Calculated properties

SnCoFe2N (P4/mmm), neutral N-on-Sn antisite defect, supercell size: 30 atoms, reference: pure elements
functional: DFT-PBEsol
defect formation enthalpy ΔHf: 2.68 eV

AlGa2AsSb2 (P1)
functional: DFT-r2SCAN
lattice constant a: 4.241 Å
unit-cell parameter b: 5.987 Å
lattice parameter c: 7.336 Å
volumetric mass density: 4.989 g/cm^3
mean nearest-neighbor separation: 2.531 Å
avg. distance from Ga to its 4 NNs: 2.591 Å

CdAg2GeSe3Te (Amm2)
functional: DFT-r2SCAN
volumetric mass density: 5.671 g/cm^3
mean nearest-neighbor separation: 2.527 Å
lattice constant a: 8.325 Å
unit-cell parameter b: 8.628 Å
lattice parameter c: 12.48 Å
avg. distance from Cd to its 4 NNs: 2.726 Å

ordered Ga0.5Al0.5N (Pna2_1), (010) slab, 15.7 Å thin film
functional: DFT-HSE06
electron affinity: 2.72 eV